First-principles data

We ran PET-OMAD-S (machine-learned potential) on Ga3Rh2IrSc3 (space group P-62m, #189) and found that its average volume per atom is 16.1 Å^3/atom.

When AgLaBaS3 (space group Cmcm, #63) (under uniaxial strain of +1.5% in the [001] direction) is calculated with r2SCAN meta-GGA, the average volume per atom is 26.6 Å^3/atom.

When L12-ordered CuAu3 ((110) biaxial strain, ε = +1%) is calculated with r2SCAN meta-GGA (remark: doubtful: the k-mesh, or the interpolation on it, may be too coarse), the mean density of states in a window of roughly ±0.2 eV centred on E_F is 0.314 states/eV per atom and the average v_F is 9.074 10⁵ m/s.

When SrAl2SiSn (space group P3m1, #156) is calculated with PET-OMAD-S (machine-learned potential), the lowest q = 0 optical phonon frequency ν_opt (minus sign if imaginary) is 65.25 cm⁻¹.